DFT results

Within harmonic transition-state theory on RPBE//rev-vdW-DF2, Ru(C2H5)(CO)* dissociation into Ru(C2H5)* and CO* on Ru(10-15) is found to have a 200 °C forward rate constant, log10(k/s⁻¹) of 11.8, a 300 °C forward rate constant, log10(k/s⁻¹) of 12.0, a 400 °C forward rate constant, log10(k/s⁻¹) of 12.1 and a common logarithm of the rate constant of the back reaction in s⁻¹ per site, at 300 °C and unit coverages of 13.1.